Calculated properties

Within DFT (r2SCAN), MnPt12Sn3 (P4/mmm) is found to have an occupation n_3d per Mn atom of 5.4, a mean energy of the filled manganese 3d states measured from the Fermi level of -2.77 eV, an occupation n_5d per Pt atom of 9.0, a mean energy of the filled platinum 5d states measured from the Fermi level of -3.37 eV, an occupation n_5s per Sn atom of 1.4 and a mean energy of the filled tin 5s states measured from the Fermi level of -8.07 eV.
Within DFT (r2SCAN), rhombohedral Rh$_2$Se$_3$ (R-3c, No. 167) is found to have an occupation n_4d per Rh atom of 8.0, a mean energy of the filled rhodium 4d states measured from the Fermi level of -2.96 eV, an occupation n_4p per Se atom of 4.3 and a mean energy of the filled selenium 4p states measured from the Fermi level of -3.99 eV.
orthorhombic Ba$_4$RhGa$_3$ (Pmm2, No. 25) was studied in DFT (r2SCAN), where its occupation n_4p per Ga atom equals 2.8 and its mean energy of the filled gallium 4p states measured from the Fermi level equals -1.63 eV.
Within r2SCAN+U, TlSnVF6 (P1) is found to have an occupation n_5p per Sn atom of 0.8, a Sn 5p-band center vs. VBM (occupied states) of -4.42 eV, an occupation n_3d per V atom of 2.9, a V 3d-band center vs. VBM (occupied states) of -2.32 eV, an occupation n_2p per F atom of 5.6 and a F 2p-band center vs. VBM (occupied states) of -4.76 eV.
AgSc5Te8 (F-43m) was studied in r2SCAN+rVV10, where its occupation n_4d per Ag atom equals 9.9, its Ag 4d-band center vs. VBM (occupied states) equals -3.69 eV, its occupation n_3d per Sc atom equals 1.6, its Sc 3d-band center vs. VBM (occupied states) equals -2.06 eV, its occupation n_5s per Te atom equals 1.8 and its Te 5s-band center vs. VBM (occupied states) equals -10.60 eV.
Within r2SCAN+rVV10, orthorhombic SrAs$_2$ (Pnma, No. 62) is found to have an occupation n_4s per As atom of 1.7, a mean energy of the filled arsenic 4s states measured from the Fermi level of -11.01 eV, an occupation n_4p per As atom of 3.8 and a mean energy of the filled arsenic 4p states measured from the Fermi level of -3.14 eV.
tetragonal EuAl$_4$ (I4/mmm, No. 139) was studied in DFT (r2SCAN), where its occupation n_5d per Eu atom equals 1.8, its mean energy of the filled europium 5d states measured from the Fermi level equals -2.97 eV, its occupation n_4f per Eu atom equals 6.8, its mean energy of the filled europium 4f states measured from the Fermi level equals -0.61 eV, its occupation n_3p per Al atom equals 2.1 and its mean energy of the filled aluminum 3p states measured from the Fermi level equals -3.45 eV.
Within DFT (r2SCAN), Cu3Zn2Ga (Cmmm) is found to have an occupation n_3d per Cu atom of 9.8, a mean energy of the filled copper 3d states measured from the Fermi level of -3.71 eV, an occupation n_3d per Zn atom of 10, a mean energy of the filled zinc 3d states measured from the Fermi level of -7.93 eV, an occupation n_4s per Ga atom of 1.3 and a mean energy of the filled gallium 4s states measured from the Fermi level of -7.42 eV.
monoclinic CuTcF$_7$ (C2/c, No. 15) was studied in r2SCAN+U, where its occupation n_3d per Cu atom equals 9.1, its Cu 3d-band center vs. VBM (occupied states) equals -3.54 eV, its occupation n_4d per Tc atom equals 4.2, its Tc 4d-band center vs. VBM (occupied states) equals -4.60 eV, its occupation n_2p per F atom equals 5.5 and its F 2p-band center vs. VBM (occupied states) equals -4.08 eV.
Within DFT (r2SCAN), Li3ScNp2Se6 (C2/m) is found to have an occupation n_3d per Sc atom of 1.6, an occupation n_6d per Np atom of 2.0, an occupation n_5f per Np atom of 4.2, a Np 5f-band center vs. VBM (occupied states) of -0.72 eV, an occupation n_4p per Se atom of 4.8 and a Se 4p-band center vs. VBM (occupied states) of -3.10 eV.
Within DFT (r2SCAN), monoclinic La$_2$PN (P2/c, No. 13) is found to have an occupation n_2p per N atom of 3.9 and a N 2p-band center vs. VBM (occupied states) of -1.88 eV.
LaNiRuB2 (I-4m2) was studied in DFT (r2SCAN), where its occupation n_5d per La atom equals 2.0, its mean energy of the filled lanthanum 5d states measured from the Fermi level equals -2.83 eV, its occupation n_4f per La atom equals 0.2, its mean energy of the filled lanthanum 4f states measured from the Fermi level equals -2.01 eV, its occupation n_3d per Ni atom equals 8.7 and its mean energy of the filled nickel 3d states measured from the Fermi level equals -2.66 eV.
Within r2SCAN+rVV10, Sr4BiPI2 (P2/m) is found to have an occupation n_5p per I atom of 5.7 and an I 5p-band center vs. VBM (occupied states) of -4.29 eV.
Au4Zn2In (Cmcm) was studied in DFT (r2SCAN), where its occupation n_5p per In atom equals 2.5 and its mean energy of the filled indium 5p states measured from the Fermi level equals -3.98 eV.
Within r2SCAN+U+rVV10, monoclinic ZrTiI$_6$ (C2/m, No. 12) is found to have an occupation n_4d per Zr atom of 2.7, an occupation n_3d per Ti atom of 2.7, a Ti 3d-band center vs. VBM (occupied states) of -1.28 eV, an occupation n_5p per I atom of 5.3 and an I 5p-band center vs. VBM (occupied states) of -2.52 eV.
rhombohedral RhCu (R-3m, No. 166) was studied in DFT (r2SCAN), where its occupation n_4d per Rh atom equals 8.3, its mean energy of the filled rhodium 4d states measured from the Fermi level equals -2.73 eV, its occupation n_3d per Cu atom equals 9.7 and its mean energy of the filled copper 3d states measured from the Fermi level equals -2.66 eV.